| Crystal | Space group | System | Method | Remark | Defect formation enthalpy ΔH$_f$ [eV] |
|---|---|---|---|---|---|
| O5 Sc6 | C2/m, No. 12 | neutral oxygen-site vacancy (V$_{O}$) (site 2 of 3), in the oxygen-rich limit, using a cell of 33 atoms | r2SCAN+rVV10 | - | 6.47 |
| Pt13 Rh3 | Amm2, No. 38 | neutral platinum-site vacancy (V$_{Pt}$) (site 2 of 7), in the rhodium-rich limit, using a cell of 32 atoms | r2SCAN | - | 0.86 |
| Al5 Sb3 Te3 | Pmm2, No. 25 | neutral antimony-site vacancy (V$_{Sb}$) (site 2 of 2), 44-atom cell, chemical potentials of the pure elements | PBEsol | - | 3.34 |
| Fe2SnBiO6 | R3 | neutral Fe vacancy (3-fold site), 40-atom cell, from the pure elements | HSE06 | not the ground state; doubtful: it includes the strain energy of another functional's geometry | 1.93 |
| Ag6TaNbS8 | P-4m2 | neutral Ag vacancy (site 3 of 3), 32-atom cell, from the pure elements | vdW-DF-cx | doubtful: it includes the strain energy of another functional's geometry | 0.91 |
| Cd2ZnS2Se | Cm | neutral Se vacancy (site 2 of 2), 24-atom cell, from the pure elements | r2SCAN | - | 2.58 |
| Al1 As2 B1 | P1, No. 1 | neutral arsenic-site vacancy (V$_{As}$) (site 1 of 6), 24-atom cell, chemical potentials of the pure elements | r2SCAN | - | 2.97 |
| Ga1 Si3 W2 | P4mm, No. 99 | neutral silicon-site vacancy (V$_{Si}$) (next to 4 Ga, 1 Si and 5 W), 24-atom cell, chemical potentials of the pure elements | r2SCAN | - | 2.82 |
| Al1 Pd5 Ta1 | P4/mmm, No. 123 | neutral tantalum-site vacancy (V$_{Ta}$), 28-atom cell, chemical potentials of the pure elements | PET-OMat-S (machine-learned potential) | - | 2.54 |
| Ge7 Si2 Sn3 | P3m1, No. 156 | neutral germanium-site vacancy (V$_{Ge}$) (site 2 of 7), 36-atom cell, chemical potentials of the pure elements | PET-OMat-S (machine-learned potential) | - | 2.16 |
| Al1 Cu1 Ti6 | P$\bar{6}$m2, No. 187 | neutral titanium self-interstitial (Ti$_{i}$), 24-atom cell, chemical potentials of the pure elements | PET-MAD-S 1.6 (machine-learned potential) | - | 2.17 |
| Bi1 Co1 Cu1 Sn1 | P3m1, No. 156 | neutral copper-site vacancy (V$_{Cu}$), 36-atom cell, chemical potentials of the pure elements | r2SCAN+SOC | doubtful: it includes the strain energy of another functional's geometry | 0.33 |
| ordered W$_{0.75}$Mo$_{0.25}$S$_{0.25}$Se$_{1.75}$ | Cm, No. 8 | neutral antisite molybdenum on the tungsten sublattice (Mo$_{W}$) (next to 6 Se), 24-atom cell, chemical potentials of the pure elements | rev-vdW-DF2 | - | -0.39 |
| Zr2V3W | R-3m | neutral Zr vacancy, 24-atom cell, from the pure elements | BEEF-vdW | doubtful: it includes the strain energy of another functional's geometry | 4.80 |
| Nb1 Te4 W1 | P$\bar{3}$m1, No. 164 | neutral tungsten-site vacancy (V$_{W}$), 48-atom cell, chemical potentials of the pure elements | LDA | doubtful: it includes the strain energy of another functional's geometry | 2.50 |
| Ag1 K1 P1 Rb1 | Amm2, No. 38 | neutral silver-site vacancy (V$_{Ag}$), 32-atom cell, chemical potentials of the pure elements | PET-OMAD-S (machine-learned potential) | - | 1.30 |
| O1 Sb2 Sr2 Zn2 | P6$_3$/mmc, No. 194 | neutral oxygen-site vacancy (V$_{O}$), 42-atom cell, chemical potentials of the pure elements | PBEsol | - | 3.70 |
| Ni3 Sb2 Sn2 | P1, No. 1 | neutral antisite nickel on the antimony sublattice (Ni$_{Sb}$) (5-fold site), 35-atom cell, chemical potentials of the pure elements | HSE06 | doubtful: it includes the strain energy of another functional's geometry | 1.02 |
| SrSc2Te4 | P21/m | neutral Sr vacancy, 28-atom cell, from the pure elements | PET-OMat-S (machine-learned potential) | - | 4.10 |
| Pt1 S1 Te1 | C2/m, No. 12 | neutral antisite sulfur on the tellurium sublattice (S$_{Te}$), 36-atom cell, chemical potentials of the pure elements | SOGGA11 | doubtful: it includes the strain energy of another functional's geometry | 0.58 |
| Al1 Mg1 Zr2 | P4/mmm, No. 123 | neutral zirconium-site vacancy (V$_{Zr}$), 36-atom cell, chemical potentials of the pure elements | r2SCAN | - | 2.15 |
| Ba4ScNb3O12 | Im-3m | neutral B interstitial, 40-atom cell, from the pure elements | SCAN+rVV10 | doubtful: it includes the strain energy of another functional's geometry | 4.17 |
| Ga1 Mo6 Pt1 | Pm$\bar{3}$, No. 200 | neutral antisite gallium on the molybdenum sublattice (Ga$_{Mo}$), 32-atom cell, chemical potentials of the pure elements | r2SCAN-L | doubtful: it includes the strain energy of another functional's geometry | 0.73 |
| Ta4WTe10 | Cm | neutral Te vacancy (site 10 of 10), 45-atom cell, from the pure elements | MACE-MPA-0 (machine-learned potential) | doubtful: it includes the strain energy of another functional's geometry | 2.07 |
| Al3 Ir1 Sc4 | Pmmm, No. 47 | neutral antisite iridium on the scandium sublattice (Ir$_{Sc}$) (next to 4 Al, 4 Ir and 6 Sc), 32-atom cell, chemical potentials of the pure elements | r2SCAN | - | 0.78 |
| Mo3 W4 | R3m, No. 160 | neutral tungsten-site vacancy (V$_{W}$) (next to 1 Mo and 7 W), in the molybdenum-rich limit, using a cell of 28 atoms | r2SCAN-L | doubtful: it includes the strain energy of another functional's geometry | 3.26 |
| PdCuIn4 | I422 | neutral Cu vacancy, 24-atom cell, from the pure elements | r2SCAN+SOC | - | 0.47 |
| As1 Cs2 Te3 | P2$_1$/c, No. 14 | neutral arsenic-site vacancy (V$_{As}$), 24-atom cell, chemical potentials of the pure elements | r2SCAN | - | 0.70 |
| B1 Mg2 Pt6 | P4/mmm, No. 123 | neutral magnesium-site vacancy (V$_{Mg}$), 36-atom cell, chemical potentials of the pure elements | r2SCAN | - | 3.51 |
| Ge3Si6C | Imm2 | neutral Si vacancy (site 4 of 6), 50-atom cell, from the pure elements | PET-OMAD-S (machine-learned potential) | - | 1.80 |
| L12 LaSn$_3$ | Pm$\bar{3}$m, No. 221 | neutral lanthanum-site vacancy (V$_{La}$), in the tin-rich limit, using a cell of 32 atoms | r2SCAN | doubtful: it includes the strain energy of another functional's geometry | 0.23 |
| As2 Sc1 Ti3 | I4mm, No. 107 | neutral antisite arsenic on the titanium sublattice (As$_{Ti}$) (5-fold site), 30-atom cell, chemical potentials of the pure elements | r2SCAN | - | 2.65 |